Within HSEsol, NaAlSe2 (space group C2/c) is found to have a calculated min. direct gap of 3.477 eV.